Simulation summary

compound & space group & system & method & remark & result \\
\hline
CoPSe & P21/c & -1.2% biaxial strain in the (100) plane & TPSS & doubtful: the gap is so narrow that the bands may be crossed or inverted & calculated smallest direct gap 0.652 eV \\
LiNbO3-type zinc metagermanate & - & - & r2SCAN+D3(BJ) & - & calculated smallest direct gap 2.320 eV \\
Ca3Mg6BiSb2As3 & P31m & - & GW (G₀W₀@r2SCAN) & - & calculated smallest direct gap 1.950 eV \\
Y$_3$NbO$_7$ & No. 62 & - & mBEEF & - & calculated smallest direct gap 3.451 eV \\
C3H9ClSi & P21/m & at 1 GPa & r2SCAN+D3(BJ) & - & calculated smallest direct gap 6.707 eV \\
tetragonal PbBi$_2$Ta$_2$O$_9$ & - & - & HSE06 & - & calculated smallest direct gap 3.966 eV; median energy of the optical transitions 7.491 eV \\
AgSnTlS$_3$ & No. 63 & -1.6% biaxial strain in the (001) plane & r2SCAN & - & calculated smallest direct gap 0.662 eV \\
C$_2$HgN$_2$S$_2$ & No. 64 & - & evGW0@r2SCAN & - & calculated smallest direct gap 3.698 eV \\